First-principles data

- BeHg3S4 in I-42m, +0.5% biaxial strain in the (001) plane: HISS calculated bandgap energy 1.86 eV
- rhombohedral HgIn4As4Se in R3m, rhombohedral, lattice parameters set to HgIn4As4S values: HSE06 hybrid DFT calculated bandgap energy 0.39 eV
- tetragonal Ag2PS4 in I-42m, tetragonal: HSE06 hybrid DFT calculated bandgap energy 0.00 eV
- rhombohedral Cd3ZnSeTe3 in R3m, rhombohedral: DD-r²SCANH calculated bandgap energy 1.55 eV
- trigonal intermetallic Sc2HfCu2 in P-3m1, trigonal: HSEsol calculated bandgap energy 0.00 eV
- monoclinic ThSe2Cl2 in C2/m, monoclinic: HSE06+D3(BJ) calculated bandgap energy 1.78 eV
- cubic barium indium oxide (Ba3InO) in Pm-3m, cubic, ε_biax = +3% in the (001) plane, all other strains zero: HSE06 hybrid DFT calculated bandgap energy 0.00 eV
- MgZnS2 in P3m1: r2SCAN meta-GGA calculated bandgap energy 3.05 eV
- rhombohedral lutetium scandium nitride (LuScN2) in R3m, rhombohedral: GGA-PBEsol calculated bandgap energy 0.00 eV
- orthorhombic francium potassium bromide (FrK3Br4) in Cmmm, orthorhombic: B1WC calculated bandgap energy 5.27 eV
- monoclinic strontium gold bismuth oxide (Sr2AuBiO6) in C2/m, monoclinic, ε_biax = +1.6% in the (010) plane, all other strains zero: TASK calculated bandgap energy 1.93 eV
- cubic AlB3N4 in P-43m, cubic, pressurized to 8 GPa: HSE06 hybrid DFT calculated bandgap energy 5.06 eV
- MgBi2S6 in C2/m: HSE06 hybrid DFT calculated bandgap energy 1.25 eV
- rhombohedral niobium tungsten boride (Nb2WB6) in R-3m, rhombohedral: HSE06 hybrid DFT calculated bandgap energy 0.00 eV
- Ba2Y2LiAg3 in I4mm, -1.5% uniaxial strain along [001], other dimensions held: WC+SOC calculated bandgap energy 0.00 eV
- InBiO4 in Cmmm, +0.75% biaxial strain in the (001) plane: HISS calculated bandgap energy 2.13 eV
- hexagonal GaBNAs in P-6m2, hexagonal, -0.5% isotropic strain within the (0001) plane: evGW@r²SCAN calculated bandgap energy 0.36 eV
- Ga3AlAsBi3 in Pmm2: HSE06 hybrid DFT calculated bandgap energy 0.00 eV
- tetragonal AgH4MoNSe4 in I-4, tetragonal, lattice parameters set to AgH4MoNS4 values: B1WC calculated bandgap energy 1.65 eV
- tetragonal gadolinium iridium silicide (GdIr2Si2) in I4/mmm, tetragonal, ε_biax = +2% in the (001) plane, all other strains zero: HSEsol calculated bandgap energy 0.00 eV
- rhombohedral In2Ga2SbAs3 in R3m, rhombohedral: MGGAC calculated bandgap energy 0.65 eV
- HfFe4Pd in F-43m, +6.75% shear strain between [110] and [001]: r²SCAN+rVV10 calculated bandgap energy 0.00 eV
- SrZrO3 in P21/m: r2SCAN meta-GGA calculated bandgap energy 4.23 eV
- trigonal Ti2SSeTe2 in P3m1, trigonal: HSE06 hybrid DFT calculated bandgap energy 0.00 eV
- cubic intermetallic Ag6InSn in Fm-3m, cubic: r2SCAN meta-GGA calculated bandgap energy 0.00 eV
- RaS2 in C2/c, -1.6% biaxial strain in the (001) plane: HSE06 hybrid DFT calculated bandgap energy 2.78 eV
- tetragonal ScTaO4 (scandium orthotantalate) in I41md, tetragonal: DFT-LDA calculated bandgap energy 3.14 eV
- scheelite zirconium orthogermanate, +1.5% isotropic strain within the (001) plane: DFT-LDA calculated bandgap energy 3.74 eV
- Cd2ZnSSe2 in P3m1: r2SCAN meta-GGA calculated bandgap energy 1.11 eV
- orthorhombic molybdenum monoboride, +2.4% isotropic strain within the (100) plane: HSE06 hybrid DFT calculated bandgap energy 0.00 eV; vs observed: unstrained MoB (β, Cmcm): band gap = 0 eV (metallic, no gap)
- trigonal Sn2GeSi5 in P3m1, trigonal, +1.6% isotropic strain within the (0001) plane: WC calculated bandgap energy 0.00 eV
- ZrVAs2 in P63mc, on the lattice of ZrTiAs2: TM calculated bandgap energy 0.00 eV